formula; symmetry; functional; energy width ΔE of the hyperbolic window [eV]; average interband contribution to Im(ε) in the 800–2500 nm range
Mg₁₄ZrSn; P6̄m2; r2SCAN meta-GGA; 0.00; 73
Y₅Ir₂Zn; I4/mcm; r2SCAN meta-GGA; 0.00; 45
LaSe2; P4/nmm; r²SCAN+rVV10; 1.65; 0.59
La2PtIn8; P4/mmm; r2SCAN meta-GGA; 0.00; 42